Calculated properties

1. baddeleyite (zirconia), arsenic replacing oxygen, on the O site with 3 Zr neighbours at a mean 2.09 Å, net spin 1 μB at charge 0 and 0 μB at charge -1: HSE06 hybrid DFT (remark: it has rearranged away from the named sites; one charge is never the lowest (negative U); such values missed their lab check) emission width at 0 K (electron capture at charge 0) 0.49 eV
2. m-hafnium oxide, carbon replacing oxygen complexed with silicon replacing hafnium, on the O site with 3 Hf neighbours at a mean 2.08 Å, net spin 1 μB at charge +3 and 0 μB at charge +2: DD-r2SCAN (remark: it has rearranged away from the named sites; such values missed their lab check) emission width at 0 K (electron capture at charge +3) 0.57 eV
3. corundum (alumina), copper replacing aluminum, net spin 1 μB at charge +1 and 2 μB at charge 0: DD-r2SCAN (remark: such values missed their lab check) emission width at 0 K (electron capture at charge +1) 0.76 eV
4. 4H-SiC (P63mc), S on C's site next to interstitial C, on the hexagonal site of C, net spin 1 μB at charge +1 and 0 μB at charge 0, in a metastable form at charge +1: r2SCAN meta-GGA (remark: it has rearranged away from the named sites; such values missed their lab check) emission width at 0 K (electron capture at charge +1) 0.39 eV
5. wurtzite AlN (P63mc), Zn on Al's site next to a vacancy of N, net spin 1 μB at charge +1 and 0 μB at charge 0: DD-r2SCAN (remark: such values missed their lab check) emission width at 0 K (electron capture at charge +1) 0.54 eV, emission width at 0 K (hole capture at charge 0) 0.52 eV